Calculated properties

Crystal	Space group	Case	Theory	Remark	Result	experimental value
substrate-free film of 8 cation planes cut parallel to (100) from a halite-type MgO crystal (Fm-3m)	-	2 by 2 cell, each surface having taken up 4 HF for every 35 Å²	r²SCAN on r²SCAN+rVV10 geometries	not checked against measurements	surface energy γ (mean of both faces, relative to the crystal and free HF at 0 K) -1.99 J/m2; energy of formation from bulk rock-salt (Fm-3m) and free HF at 0 K -272.0 meV per cation; adsorption energy per HF relative to the bare film (negative if favorable) -1.688 eV	-
free-standing ZrO₂ slab (parent phase: non-polar orthorhombic Pbcn, orientation: (010), cation layers: 6)	-	indexed with a = 5.0 Å, b = 5.6 Å, c = 5.2 Å, coverage of 1 H₂O per 26 Å² on each surface	PBEsol on r²SCAN+rVV10 geometries	the same calculation in r2SCAN+rVV10 missed its lab check; the Pbcn crystal isn't quite a minimum; it may have no barrier to the lower form; only metastable	surface energy γ (mean of both faces, relative to the crystal and free H2O at 0 K) 0.53 J/m2	-
Ni	Fm-3m	(354) surface, unreconstructed, vicinal to (111)	RPBE on rescaled PBEsol geometries	not checked against measurements	surface energy γ 1.90 J/m2	Ni (Fm-3m): mean surface energy 1.94 J/m² (at melting point, in vacuum, zero creep)
N1 Ti1 (1 5 3) surface	#225	unreconstructed vicinal of Ti-terminated (111), edge termination second lowest in energy in PBEsol at midpoint chemical potentials, minimum coordination 2 (on Ti), no excess or deficit relative to crystal and terraces	RPBE on rescaled PBEsol geometries	not checked against measurements	surface energy γ (chemical potentials midway between the pure elements' limits) 3.02 J/m2	-
isolated slab with 5 metal-atom layers built from bulk P42/nmc Hf₀.₅Zr₀.₅O₂ in the (101) orientation	-	bare 1×2 slab, Hf and Zr on alternating cation planes, indices based on a 3.6 × 3.6 × 5.2 Å unit cell	LDA on r²SCAN+rVV10 geometries	not checked against measurements; it may have no barrier to the lower form; only metastable	surface energy γ (mean of both faces) 1.43 J/m2; ΔE vs. bulk monoclinic (P21/c) 485.8 meV per cation; magnitude of the vacuum-level offset between the two faces 0.02 eV	-
unsupported 6-cation-layer slab model of the rutile (P42/mnm) SnO₂ (100) surface	-	p(2×1), both faces with 2 O replaced by 2 F apiece, per 30 Å² cell	r²SCAN+rVV10	not checked against measurements	surface energy γ (mean of both faces, relative to the crystal and free HF and H2O at 0 K) -0.18 J/m2; E_rel (ref. bulk P42/mnm rutile + free HF + free H₂O, T = 0 K) -56.5 meV per cation; reaction energy ΔEr of the pristine film with HF, releasing H₂O, per O replaced by 2 F (negative if favourable) -1.765 eV; magnitude of the vacuum-level offset between the two faces 0.00 eV; ΔIP vs. bare film (bulk VBM reference, mean of both surfaces) 1.45 eV	-
a free-standing (111) film of 10 cation layers cut from polar orthorhombic (Pca21) HfO2	-	polar axis c, with 1 × (F⁻ added on the positive face and O replaced by F on the negative face) per 45 Å² cell	r²SCAN on r²SCAN+rVV10 geometries	not checked against measurements	surface energy γ (mean of both faces, relative to the crystal and free HF and H2O at 0 K) 0.88 J/m2; ΔE vs. bulk m-phase (P21/c) and free HF and H₂O at 0 K 185.2 meV per cation; bulk energy of the parent phase with respect to monoclinic P21/c bulk 61.7 meV per cation; ΔE per added surface charge pair vs. the bare slab (HF consumed, H₂O released, ΔE < 0 is favorable) -4.490 eV; vacuum level step across the film (positive-polarization side minus negative-polarization side) 0.99 eV	-
Co (404̄3) surface	#194	miscut from (101̄1), no reconstruction, short first interlayer spacing on the terrace, second-lowest-energy step-edge termination (PBEsol), minimum coordination number 6 at Co	r²SCAN+rVV10 on rescaled PBEsol geometries	not checked against measurements; a single point with large forces left, so relaxing it would change the energy	surface energy γ 2.97 J/m2	Co (Fm-3m): mean surface energy 2.282 J/m² (high temperature, near melting point)
unsupported 4-cation-layer slab model of the rutile (P42/mnm) TiO₂ (110) surface	-	p(2×1), both faces with 1 O replaced by 2 Cl apiece, per 38 Å² cell	r²SCAN on r²SCAN+rVV10 geometries	not checked against measurements	surface energy γ (mean of both faces, relative to the crystal and free HCl and H2O at 0 K) 0.32 J/m2; reaction energy ΔEr of the pristine film with HCl, releasing H₂O, per O replaced by 2 Cl (negative if favourable) -0.652 eV; magnitude of the vacuum-level offset between the two faces 0.00 eV	-
free-standing fluorite-type CeO₂ (Fm-3m) nanosheet with (111) faces and 5 cation layers	-	with 5 adsorbed HF per face in a 51 Å² surface unit cell	PBEsol on r²SCAN+rVV10 geometries	not checked against measurements	surface energy γ (mean of both faces, relative to the crystal and free HF at 0 K) -1.01 J/m2; relative energy vs. bulk cubic Fm-3m phase and free HF at 0 K -320.8 meV per cation; adsorption energy per HF relative to the bare film (negative if favorable) -1.168 eV	-
free-standing 4-cation-layer film of hexagonal P-3m1 La₂O₃ with (0001) faces	-	Miller-indexed on a 3.9 × 3.9 × 6.1 Å cell, 2×2 surface supercell, 2 N for 3 O, 1 times on each face per 53 Å² cell	PBEsol on r²SCAN+rVV10 geometries	not checked against measurements	surface energy γ (mean of both faces, relative to the crystal and free NH3 and H2O at 0 K) 2.81 J/m2; energy relative to the bulk hexagonal (P-3m1) phase and free NH3 and H2O at 0 K 1172.2 meV per cation; ΔE per 3 O → 2 N substitution (vs. bare film, NH₃ in, H₂O out, negative if favorable) 6.729 eV; magnitude of the vacuum-level offset between the two faces 0.00 eV	-
freestanding Ga₂O₃ membrane with (010) faces and 10 cation layers, taken from the β polymorph (C2/m)	-	indexing cell: 12.2 × 3.0 × 5.8 Å, surface substitution: 3 O by 2 N, substitutions per face: 2 per 69 Å² cell	r²SCAN+rVV10	not checked against measurements; it may have no barrier to the lower form; only metastable	surface energy γ (mean of both faces, relative to the crystal and free NH3 and H2O at 0 K) 3.47 J/m2; energy relative to the bulk β (C2/m) phase and free NH3 and H2O at 0 K 749.3 meV per cation; ΔE per 3 O → 2 N substitution (vs. bare film, NH₃ in, H₂O out, negative if favorable) 3.650 eV; ΔE above the lowest-energy configuration found for the same film 10 meV per cation; magnitude of the vacuum-level offset between the two faces 0.03 eV	-
a free-standing (100) film of 6 cation layers cut from body-centred tetragonal (P42/mnm) GaN	-	indexed on a 5.5 × 5.5 × 3.2 Å cell, 2×1 cell, with 4 H2O taken up on each face per 35 Å² cell	r²SCAN on r²SCAN+rVV10 geometries	the same calculation in r2SCAN+rVV10 missed its lab check	surface energy γ (mean of both faces, relative to the crystal and free H2O at 0 K) -1.44 J/m2; adsorption energy per H₂O relative to the bare film (negative if favorable) -1.485 eV	-
Rh	#225	(13 11 1̄) facet, stepped surface with (110) terraces, unreconstructed	RPBE on rescaled PBEsol geometries	not checked against measurements	surface energy γ 2.19 J/m2	-